Calculated properties

| Formula | Case | Method | Remark | Result |
|---|---|---|---|---|
| adsorbed Pd monomer on clean W₂N(001) in the tetragonal β-Mo₂N-type phase | - | rev-vdW-DF2 | the same calculation in r2SCAN+rVV10 missed its lab check on barriers; the surface is metastable, as it has a lower form | hopping diffusion barrier in the second easiest direction 1.435 eV |
| amorphous Al₂O₃ film on amorphous InGa₃Zn₂O₈ | Al atom (bonded to 4 O at 1.73 to 1.80 Å; 3.3 Å from the defect's centre; 2.2 Å into the amorphous Al2O3 from the interface) at an O vacancy (charge 0; 1.2 Å into the amorphous Al2O3 from the interface) in a stack | PBEsol ΔSCF on HSE06 geometries | atoms' shifts narrowly missed their lab check; one small model of the interface; includes a wider rearrangement of the stack; atoms move off their sites; the frozen core made Al's shifts 12% off in test molecules | core-level Al 2p binding-energy shift (relative to the same atom without the defect) 0.46 eV; initial-state part of the Al 2p shift (relative to the same atom without the defect) 0.53 eV; final-state (screening) part of the Al 2p shift (relative to the same atom without the defect) -0.07 eV |
| gaseous BiMe3 | name: trimethylbismuth | G0W0@ωB97X-D3(BJ)//ωB97X-D3(BJ) | - | binding energy of occupied level 1 (counted from the highest, with levels of like energy grouped) 8.7 eV |
| reaction Mo((CH3)3CN)2(N(CH3)2)2* + H* → Mo((CH3)3CN)2(N(CH3)2)* + HN(CH3)2* on Si-terminated Mo3Si(110) | - | rev-vdW-DF2 | this method puts whole depositions too far uphill | reaction energy (each species adsorbed separately) -0.86 eV |
| Hf(NH)Cl₂(a) → HfCl₂(a) + NH(a), HfN(100), Hf/N termination | - | RPBE//rev-vdW-DF2 | - | activation barrier from the adsorbed reactant 2.01 eV |
| Nb_Mg-doped MgZnO₂ (Pmc21) at 6.25% site fraction, 1.3×10²¹ Nb/cm³ | neutral dopants arranged periodically in an ordered alloy, fixed undoped r2SCAN cell, without spin-orbit interaction | HSE06 on r2SCAN geometries | not checked against measurements | dopant scattering potential for electrons (rms matrix element times cell volume, between states 0.74 Å⁻¹ apart and 1.26 eV from the band edge) 58 eV Å³ |
| aluminum nitride | vacancy–Ca defect pair (V(N)–Ca(Al)), charge -1, spin 1/2, about C1 symmetry, nucleus: Al with 3 N at 1.88 to 1.94 Å, 3.17 Å from the atom with the most spin | r2SCAN on HSE06 geometries | the isotropic part lacks core polarization | isotropic ²⁷Al hyperfine coupling a 111 MHz; axial ²⁷Al hyperfine coupling b (A∥ = a + 2b) 11.6 MHz |
| acid hydrolysis of the Zr–O bond in the ZrO₂ cluster model Zr(OH)₃-OZr(OH)₃ by aqueous H₃O⁺ | hydrolysis in 1 M etchant with 4 extra explicit solvent waters | ωB97M-V/C-PCM//B3LYP-D4 | this method missed its lab check; includes the metal's uptake of water; the metal may hold too few waters; forms with a further bridge, which can be much lower, were left out | Gibbs energy of the reactant complex relative to the separated reactants (25 °C) -171.7 kJ/mol; Gibbs energy of the transition state relative to the separated reactants (Zr-O breaks, 25 °C) -106.9 kJ/mol; Gibbs energy of the product complex relative to the separated reactants (25 °C) -156.7 kJ/mol |